gas-phase dissociative electron attachment e⁻ + MoO2(NMe2)2 → MoO2(NMe2)⁻ + NMe2 by B2GP-PLYP-D3(BJ)//ωB97X-D3(BJ) (remark: not checked against measurements) -> thermochemical threshold energy at 0 K 2.12 eV
gas-phase electron-impact dissociative ionization Al(allyl) + e⁻ → allyl⁺ + Al + 2e⁻ by B2GP-PLYP-D3(BJ)//ωB97X-D3(BJ) (remark: not checked against measurements) -> thermochemical threshold energy at 0 K 10.60 eV
gas-phase DEA process e⁻ + Nb(OH) → Nb + OH⁻ by PBE0-D3(BJ)//ωB97X-D3(BJ) (remark: not checked against measurements) -> thermochemical threshold energy at 0 K 3.01 eV
electron-attachment-induced fragmentation of vapor-phase SiF2(SH) into SiF(SH)⁻ and neutral F by ωB97M-V//ωB97X-D3(BJ) (remark: not checked against measurements) -> thermochemical threshold energy at 0 K 3.96 eV